Computed values

When a (110) slab of B2 RuGa is calculated with DFT (r2SCAN), the surface energy per unit area is 1.89 J m-2.